Relaxed structures from a DFT study of the aqueous cleavage of the Si-Ge bond of Si(OH)2-Ge on an edge of a ten-atom cage cut from silicon and capped with H, as on a (100) face, with Si elsewhere (a cluster model of SiGe) by HF2⁻; 3 further explicit waters

They can include metastable forms and fragments. Learned potentials proposed many of the starting structures.

The reactants' complex (2 F, 1 Ge, 23 H, 5 O and 9 Si atoms, charge -1, singlet), relaxed in B3LYP-D4 in a continuum of water:
40
pbc="F F F"
O -0.453 1.852 -0.893
Si -0.644 0.207 -0.802
O -2.119 -0.254 -1.369
Si -0.333 -0.334 1.472
Si -0.404 -2.664 1.742
Si 1.291 -3.705 0.495
Si 3.375 -2.855 1.165
Si 3.46 -0.53 0.845
Si 1.771 0.461 2.141
Si 3.15 -0.064 -1.434
Ge 1.017 -0.895 -2.138
Si 0.967 -3.262 -1.786
F -3.598 3.181 -2.64
F -1.336 3.055 -2.973
O -4.149 1.329 -0.731
O -3.521 2.466 1.698
O -1.029 3.486 1.209
H -0.749 2.325 -1.729
H -2.91 0.3 -1.091
H -1.397 0.289 2.31
H -0.235 -3.009 3.182
H -1.733 -3.183 1.31
H 1.254 -5.177 0.74
H 4.459 -3.512 0.382
H 3.602 -3.171 2.603
H 4.791 -0.021 1.292
H 2.015 0.142 3.576
H 1.816 1.943 1.995
H 3.224 1.405 -1.667
H 4.246 -0.7 -2.217
H 0.811 -0.583 -3.641
H -0.342 -3.817 -2.23
H 2.034 -3.926 -2.586
H -3.953 1.754 0.14
H -2.518 3.127 -2.809
H -4.013 2.037 -1.4
H -4.1 3.213 1.912
H -2.621 2.862 1.58
H -0.758 2.914 0.449
H -0.368 3.317 1.897

The products' complex (2 F, 1 Ge, 23 H, 5 O and 9 Si atoms, charge -1, singlet), relaxed in B3LYP-D4 in a continuum of water:
40
pbc="F F F"
O 1.667 0.486 -0.012
Si 1.398 2.071 -0.257
O 0.807 2.857 1.033
Si 0.065 2.374 -2.141
Si -2.194 2.091 -1.583
Si -2.67 -0.139 -1.033
Si -2.19 -1.455 -2.916
Si 0.103 -1.354 -3.4
Si 0.737 0.869 -3.81
Si 1.309 -2.425 -1.687
Ge 0.064 -2.61 0.35
Si -1.46 -0.838 0.866
F 2.855 2.744 -0.601
F 1.423 2.149 3.344
O 2.355 -0.149 2.473
O -0.49 0.852 4.534
O 0.641 -1.615 4.146
H 1.91 0.157 0.904
H 1.054 2.586 1.987
H 0.275 3.766 -2.633
H -3.034 2.491 -2.747
H -2.539 2.991 -0.447
H -4.128 -0.242 -0.732
H -2.98 -0.958 -4.078
H -2.587 -2.87 -2.669
H 0.353 -2.107 -4.666
H 2.215 0.947 -3.981
H 0.117 1.283 -5.101
H 1.552 -3.82 -2.159
H 2.64 -1.804 -1.476
H -0.808 -3.884 0.204
H -0.785 0.318 1.499
H -2.443 -1.369 1.854
H 1.025 -2.873 1.529
H 1.79 -0.797 2.95
H 2.086 0.722 2.869
H 0.229 1.402 4.112
H -0.52 1.133 5.46
H 0.138 -0.782 4.328
H 0.019 -2.198 3.686

An intermediate (2 F, 1 Ge, 23 H, 5 O and 9 Si atoms, charge -1, singlet), relaxed in B3LYP-D4 in a continuum of water:
40
pbc="F F F"
O -1.892 1.33 0.964
Si -0.257 1.081 1.259
O 0.803 2.343 0.817
Si 0.406 -0.944 2.292
Si -0.852 -2.794 1.568
Si -0.327 -3.504 -0.603
Si 1.971 -3.972 -0.704
Si 3.213 -2.053 -0.172
Si 2.687 -1.441 2.027
Si 2.569 -0.277 -1.556
Ge 0.249 0.236 -1.159
Si -0.807 -1.732 -2.054
F -0.44 1.779 2.837
F -1.885 3.535 -2.5
O -3.151 1.322 -1.455
O -2.637 3.949 1.301
O -0.694 4.272 -0.556
H -2.253 1.208 0.053
H -2.443 4.263 2.198
H 0.192 -0.896 3.775
H -0.622 -3.919 2.522
H -2.307 -2.468 1.64
H -1.098 -4.743 -0.925
H 2.312 -5.076 0.239
H 2.327 -4.444 -2.073
H 4.671 -2.365 -0.274
H 3.049 -2.55 2.958
H 3.508 -0.262 2.43
H 2.875 -0.637 -2.974
H 3.444 0.891 -1.232
H -0.009 1.303 -2.281
H -2.292 -1.572 -2.127
H -0.369 -2.095 -3.436
H 1.027 2.919 1.566
H -2.715 2.059 -1.932
H -3.008 0.539 -2.009
H -2.436 2.98 1.316
H -0.069 3.584 -0.223
H -1.395 4.311 0.15
H -1.342 3.844 -1.667

An intermediate (2 F, 1 Ge, 23 H, 5 O and 9 Si atoms, charge -1, singlet), relaxed in B3LYP-D4 in a continuum of water:
40
pbc="F F F"
O -2.016 1.156 0.69
Si -0.936 1.12 1.928
O 0.079 2.407 1.881
Si 0.164 -0.918 2.255
Si -1.175 -2.767 1.663
Si -0.621 -3.893 -0.325
Si 1.712 -4.029 -0.52
Si 2.575 -1.859 -0.745
Si 2.339 -0.855 1.358
Si 1.456 -0.648 -2.417
Ge -0.906 -0.395 -1.951
Si -1.461 -2.738 -2.187
F -1.843 1.437 3.238
F -0.531 3.677 -1.998
O 1.459 2.83 -0.332
O -2.324 3.685 -0.419
O -1.255 4.873 1.774
H -1.734 0.656 -0.145
H -2.005 4.241 0.341
H 0.336 -0.97 3.74
H -1.073 -3.73 2.799
H -2.595 -2.313 1.617
H -1.179 -5.275 -0.192
H 2.32 -4.705 0.663
H 2.057 -4.85 -1.717
H 4.045 -1.947 -1.009
H 3.215 -1.575 2.328
H 2.798 0.563 1.336
H 1.841 -1.295 -3.714
H 2.154 0.681 -2.449
H -1.316 0.056 -3.422
H -2.943 -2.961 -2.181
H -0.975 -3.481 -3.396
H 0.641 2.531 1.057
H 0.799 3.106 -1.006
H 1.894 2.049 -0.707
H -2.342 2.77 -0.046
H -0.634 5.597 1.597
H -0.691 4.083 1.932
H -1.329 3.684 -1.318
